Computed values

At the PBE level, a two-dimensional structure of Mo2NbSe8Ta shows a mixing energy relative to isostructural NbMoSe4 and TaMoSe4 sheets of -0.662 meV atom⁻¹.